{"formula": "rhombohedral rubidium hexafluoroarsenate(V) (RbAsF6)", "sg": "No. 148", "xc": "r2SCAN", "volume per atom [Å3/atom]": 15.0}